Simulation summary

1. stannite Ag₂S₄SiZn: r2SCAN meta-GGA lowest optical phonon at the zone centre (negative if imaginary) 47.33 cm⁻¹, mean lattice thermal conductivity at 300 K 0.998 W/(m K), lattice thermal conductivity across the c axis at 300 K 1.167 W/(m K), mean lattice thermal conductivity at 300 K with a single isotope of each element 1.005 W/(m K)
2. CoNiP₄W₂ in P3̄m1: GGA-PBEsol lowest optical phonon at the zone centre (negative if imaginary) 100.8 cm⁻¹, resistivity from phonons at 300 K (in the basal plane) 31.34 μΩ cm, resistivity from phonons at 300 K (along c) 33.33 μΩ cm, electron-phonon coupling constant λ 0.330, electrons' mean free path at 300 K 6.867 nm
3. AgGeInSe₄ in I4̄, +0.5% uniaxial strain along [001]: MACE-MPA-0 (machine-learned potential) lowest optical phonon at the zone centre (negative if imaginary) 45.42 cm⁻¹
4. Li₂Nb₂Se₃Te in P3m1: MACE-MPA-0 (machine-learned potential) lowest optical phonon at the zone centre (negative if imaginary) 42.81 cm⁻¹